formula  functional  work of separation without relaxation [J/m²]  interlayer distance [Å]  contact work function [eV]  E<sub>vac</sub>(with sheet) − E<sub>vac</sub>(without sheet) [eV]
1L ZrSe<sub>3</sub> in contact with Ti<sub>3</sub>C<sub>2</sub>Cl<sub>2</sub>  r2SCAN+rVV10  0.276  3.36  4.56  0.342